Computed values

| formula | symmetry | functional | remark | E$_{onset}$ (direct absorption, α = 1/μm) [eV] | calculated offset of the absorption onset above the band gap [eV] | E$_{onset}$ (direct absorption, α = 10/μm) [eV] | 589 nm absorption coefficient due to k-conserving transitions [per μm] | theoretical maximum power conversion efficiency of a 0.5 μm thick solar cell from direct absorption [%] |
|---|---|---|---|---|---|---|---|---|
| NaCrTiO$_{4}$ | #74 | r²SCAN+U shifted to the HSE06 gap | - | 3.78 | 0.37 | 4.78 | 0.00 | 0.6 |
| HgCrTeO$_{6}$ | #15 | r²SCAN shifted to the HSE06 gap | - | 2.90 | 0.05 | 4.05 | 0.00 | 4.1 |
| Na$_{2}$DyMoO$_{4}$(PO$_{4}$) | #73 | r²SCAN shifted to the HSE06 gap | 4f levels left out | 5.78 | 0.03 | 6.04 | 0.00 | 0.0 |
| BaCuAs$_{2}$O$_{7}$ | #14 | r²SCAN shifted to the HSE06 gap | - | 4.40 | 0.05 | 4.44 | 0.00 | 0.0 |